Computed values

| crystal | space group | system | method | remark | result |
|---|---|---|---|---|---|
| BaSn₂ intermetallic | Pnma | - | B3LYP | doubtful | calculated smallest direct gap 1.166 eV |
| PbScIO₆ | P312 | - | DFT-PBEsol | - | lowest optical phonon at the zone centre (negative if imaginary) 73.74 cm⁻¹; mean electronic relative permittivity 4.709; long-wavelength refractive index (mean over directions) 2.170 |
| Pb4GeS2Se3 | R-3m | - | optB88-vdW | doubtful | hole mass (harmonic mean over directions) 0.141 m_e |
| Ti₂N₂S | Cmc2₁ | +1% strain applied along the [001] axis | DFT (r2SCAN) | - | lattice constant a 11.39 Å; lattice constant b 5.917 Å; lattice constant c 5.385 Å; density 2.852 g/cm³; mean distance to the nearest neighbour 1.974 Å; shortest distance from Ti to its first shell of neighbours 1.896 Å |
| PN9 | R-3 | - | rev-vdW-DF2 | - | hole mass (harmonic mean over directions) 4.011 m_e |
| ReF6 | R-3 | - | GAM | - | density of states within about 0.2 eV of the Fermi level 1.025 states/eV per atom; spin polarisation near the Fermi level 100 %; largest spin moment on one atom 0.794 μB |
| C₃H₆WN₂O₆ | P2₁/m | - | DFT (r2SCAN) | - | mean electronic relative permittivity 2.732; long-wavelength refractive index (mean over directions) 1.653 |
| VIr₃Ga₂ intermetallic | P4/mmm | 5 GPa | SevenNet-l3i5 (machine-learned potential) | - | volume 14.1 Å³ per atom |